{"compound": "CsCoCl3·2H2O", "space_group": "Pcca", "system": "(100) slab, outermost layer a half layer of CsCl, subsurface H", "method": "r²SCAN+U", "moment within spheres of topmost atoms (Co) [μB]": 2.60}
{"compound": "barium manganese arsenide", "space_group": "I4/mmm", "system": "(101) slab, outermost layer a half layer of Ba, subsurface Mn", "method": "r²SCAN", "moment within spheres of topmost atoms (Mn) [μB]": 4.00}
{"compound": "Co-Pt compound Co3Pt5", "space_group": "P4/mmm", "system": "(104) slab, outermost layer Co3Pt5, subsurface Co3Pt5", "method": "r²SCAN", "moment within spheres of topmost atoms (Pt) [μB]": 0.27, "moment within spheres of topmost atoms (Co) [μB]": 2.26}
{"compound": "FeB2O4", "space_group": "P-1", "system": "(010) slab, outermost layer O, subsurface B", "method": "r²SCAN+U", "moment within spheres of topmost atoms (Fe) [μB]": 3.39}
{"compound": "Eu-Au-In compound EuAuIn4", "space_group": "Cmcm", "system": "(001) slab, outermost layer a half layer of In, subsurface In and EuAuIn", "method": "r²SCAN", "moment within spheres of topmost atoms (Eu) [μB]": 6.91}
{"compound": "magnesium nickel oxide MgNiO2", "space_group": "I4_1/amd", "system": "(100) slab, outermost layer MgNiO2, subsurface MgNiO2", "method": "r²SCAN+U", "moment within spheres of topmost atoms (Ni) [μB]": 1.65}
{"compound": "Fe(SeO3)F", "space_group": "P2_1/c", "system": "(100) slab, outermost layer O, subsurface Se", "method": "r²SCAN+U", "moment within spheres of topmost atoms (Fe) [μB]": 3.85}
{"compound": "Ba3MnN3", "space_group": "P63/m", "system": "(0001) surface, ending in Ba3MnN3 over Ba3MnN3", "method": "r²SCAN", "moment within spheres of topmost atoms (Mn) [μB]": 0.22}
{"compound": "strontium chromium tantalum oxide Sr2CrTaO6", "space_group": "Fm-3m", "system": "(111) slab, outermost layer a half layer of Cr, subsurface SrO3", "method": "r²SCAN+U", "moment within spheres of topmost atoms (Cr) [μB]": 2.03}
{"compound": "C16H20CoN14S2", "space_group": "P-1", "system": "(010) surface, ending in H (out of 3 H) over 2 H (out of H2N2), C (out of CH), C, H (out of CH), 2 N (out of H2N2), 2 H (out of 3 H) and CHN", "method": "r²SCAN+rVV10", "moment within spheres of topmost atoms (Co) [μB]": 2.55}
{"compound": "Fe(IO3)3", "space_group": "P63", "system": "(10-10) surface, ending in O over O, I and O", "method": "r²SCAN", "moment within spheres of topmost atoms (Fe) [μB]": 3.74}
{"compound": "silver manganese phosphate", "space_group": "P-1", "system": "(010) slab, outermost layer Ag, subsurface O (out of AgO), Ag (out of AgO) and PO", "method": "r²SCAN+U", "moment within spheres of topmost atoms (Mn) [μB]": 4.14}
{"compound": "Cu2MnSn", "space_group": "Fm-3m", "system": "(110) surface, ending in Cu2MnSn over Cu2MnSn", "method": "r²SCAN", "moment within spheres of topmost atoms (Mn) [μB]": 4.18}
{"compound": "PdGeF6", "space_group": "R-3", "system": "(0001) slab, outermost layer a half layer of Pd, subsurface 3 F", "method": "r²SCAN", "moment within spheres of topmost atoms (Pd) [μB]": 0.00}
{"compound": "C14H20CoCuN4O12", "space_group": "P-1", "system": "(-111) surface, ending in H over H and O", "method": "r²SCAN+rVV10", "moment within spheres of topmost atoms (Cu) [μB]": 0.63, "moment within spheres of topmost atoms (Co) [μB]": 2.59}
{"compound": "sodium cobalt sulfide Na6CoS4", "space_group": "P6_3mc", "system": "(10-10) slab, outermost layer Na, subsurface 2 Na", "method": "r²SCAN", "moment within spheres of topmost atoms (Co) [μB]": 2.36}
{"compound": "CuAlTeO6", "space_group": "P4_2nm", "system": "(100) slab, outermost layer 3 O, subsurface CuAlTe, pattern: 2 of 2 that end so", "method": "r²SCAN", "moment within spheres of topmost atoms (Cu) [μB]": 0.15}
{"compound": "nickel metaphosphate", "space_group": "C2/c", "system": "(110) slab, outermost layer Ni, subsurface a half layer of Ni and O", "method": "r²SCAN+U", "moment within spheres of topmost atoms (Ni) [μB]": 1.65}
{"compound": "Heusler Co2VGa", "system": "(111) slab, outermost layer a half layer of Ga, subsurface Co", "method": "r²SCAN", "moment within spheres of topmost atoms (Co) [μB]": 1.46}
{"compound": "CaBe2Ge2-type UCo2P2", "system": "(001) slab, outermost layer a half layer of P, subsurface Co", "method": "r²SCAN", "moment within spheres of topmost atoms (U) [μB]": 1.67, "moment within spheres of topmost atoms (Co) [μB]": 0.09}
{"compound": "calcium iron oxide Ca2Fe3O8", "space_group": "P-1", "system": "(-111) slab, outermost layer O, subsurface O and O", "method": "r²SCAN+U", "moment within spheres of topmost atoms (Fe) [μB]": 3.08}
{"compound": "chromium pentafluoride", "space_group": "Pbcm", "system": "(110) slab, outermost layer F, subsurface 2 F", "method": "r²SCAN+U+rVV10", "moment within spheres of topmost atoms (Cr) [μB]": 0.83}
{"compound": "barium copper tungsten oxide Ba2CuWO6", "space_group": "I4/mmm", "system": "(112) slab, outermost layer a half layer of O, subsurface O and Ba2CuWO2", "method": "r²SCAN", "moment within spheres of topmost atoms (Cu) [μB]": 0.62}
{"compound": "C10H18Cu2N4O10", "space_group": "P-1", "system": "(100) slab, outermost layer H (out of CuH2C), subsurface H (out of HO2), N (out of NH), H (out of NH), 2 O (out of HO2), CuHC (out of CuH2C) and H", "method": "r²SCAN+rVV10", "moment within spheres of topmost atoms (Cu) [μB]": 0.64}
{"compound": "CaFe3O5", "space_group": "Cmcm", "system": "(001) surface, ending in half a plane of Fe over O", "method": "r²SCAN+U", "moment within spheres of topmost atoms (Fe) [μB]": 3.22}
{"compound": "Gd2Si2O7", "space_group": "P-1", "system": "(010) surface, ending in O (out of 3 O) over O, 2 O (out of 3 O) and Si", "method": "r²SCAN", "moment within spheres of topmost atoms (Gd) [μB]": 6.80}
{"compound": "Ti-Fe-Pt compound TiFe2Pt", "space_group": "P4/mmm", "system": "(111) slab, outermost layer TiFe2Pt, subsurface TiFe2Pt", "method": "r²SCAN", "moment within spheres of topmost atoms (Ti) [μB]": 1.09, "moment within spheres of topmost atoms (Fe) [μB]": 2.97}
{"compound": "Mn-Al compound Mn2Al9", "space_group": "P2_1/c", "system": "(010) slab, outermost layer a half layer of Al, subsurface Al, MnAl, Al, Al, Al, MnAl, Al, 2 Al and Al", "method": "r²SCAN", "moment within spheres of topmost atoms (Mn) [μB]": 3.33}
{"compound": "Mn-Sn compound Mn3Sn2", "space_group": "Pnma", "system": "(100) slab, outermost layer Sn, subsurface MnSn", "method": "r²SCAN", "moment within spheres of topmost atoms (Mn) [μB]": 4.11}
{"compound": "AgPd(SO4)2", "space_group": "C2/m", "system": "(112) slab, outermost layer O, subsurface O", "method": "r²SCAN", "moment within spheres of topmost atoms (Pd) [μB]": 0.54}
{"compound": "chromous chloride", "space_group": "Pnnm", "system": "(010) slab, outermost layer Cl, subsurface Cr", "method": "r²SCAN+U", "moment within spheres of topmost atoms (Cr) [μB]": 3.42}
{"compound": "Mn3Co4Ge", "space_group": "I4/mmm", "system": "(114) surface, ending in Mn3Co4Ge over Mn3Co4Ge", "method": "r²SCAN", "moment within spheres of topmost atoms (Co) [μB]": 1.65, "moment within spheres of topmost atoms (Mn) [μB]": 3.58}